Simulation summary

[GGA-PBEsol] ScHfP2 in R-3m (remark: without LO-TO splitting): highest optical phonon frequency at Γ = 361 cm⁻¹
[r²SCAN+D3(BJ)] LaHBr₂ in No. 194 (remark: without LO-TO splitting): highest optical phonon frequency at Γ = 1011 cm⁻¹
[PET-OMat-S (machine-learned potential)] Ca4Pd4MgZn in C2/m (remark: without LO-TO splitting): highest optical phonon frequency at Γ = 285 cm⁻¹
[r²SCAN+D3(BJ)] BiIn₂SbTe₆ in No. 8, strained +2.25% in shear between [100] and [010] (remark: without LO-TO splitting): highest optical phonon frequency at Γ = 169 cm⁻¹
[HSE06 hybrid DFT] TiPd₃Si₈ in No. 221, at the lattice parameters of NiPd₃Si₈ (remark: without LO-TO splitting): highest optical phonon frequency at Γ = 442 cm⁻¹
[GGA-PBEsol] Cd₂Br₃Cl₃ in No. 5, pressurized to 1.5 GPa (remark: without LO-TO splitting): highest optical phonon frequency at Γ = 265 cm⁻¹
[GGA-PBEsol] Ga₂AlInAs₃Sb in No. 8, +2% equibiaxial strain in (100) (remark: without LO-TO splitting): highest optical phonon frequency at Γ = 332 cm⁻¹
[GGA-PBEsol] RhPt2Zn in Cmmm, -4.5% biaxial strain in the (001) plane (remark: without LO-TO splitting): highest optical phonon frequency at Γ = 265 cm⁻¹
[GGA-PBEsol] CaGeP2 in I-42d (remark: without LO-TO splitting): highest optical phonon frequency at Γ = 399 cm⁻¹
[DFT-LDA] Cd₃HgS₂Te₂ in No. 156 (remark: without LO-TO splitting): highest optical phonon frequency at Γ = 282 cm⁻¹
[r2SCAN meta-GGA] double perovskite Sr2AlTaO6 in Fm-3m, +2% biaxial strain in the (110) plane (remark: without LO-TO splitting): highest optical phonon frequency at Γ = 837 cm⁻¹
[PET-OMat-S+D3(BJ) (machine-learned potential)] RbKAg₂Se₂ in No. 164 (remark: without LO-TO splitting): highest optical phonon frequency at Γ = 157 cm⁻¹